Computed values

DFT (r2SCAN) gives Hf2FeSi2 (P4/mbm) an unscreened free-electron (Drude) plasma energy of 3.10 eV, a lowest plasmon frequency of 19.02 eV, a fraction of incident sunlight absorbed by an opaque specimen of 49 %, a visible transmittance T_vis at a film thickness of 10 nm of 26 %, a width of the photon-energy range with hyperbolic dispersion of 0.00 eV and an average imaginary part of the interband relative permittivity (800–2500 nm) of 29.
DFT (r2SCAN) predicts that hcp Au (P63/mmc) has an unscreened free-electron (Drude) plasma energy of 9.11 eV, a lowest principal unscreened plasma frequency of 9.00 eV, a lowest plasmon frequency of 22.75 eV, an interband absorption onset energy of 1.73 eV, a −Re(ε)/Im(ε) at a wavelength of 633 nm of 2.7 and a fraction of incident sunlight absorbed by an opaque specimen of 21 %. Measurements on Au (Fm-3m) find a plasma energy of 9.02 eV (Drude fit to measurements, epsilon infinity taken as 1).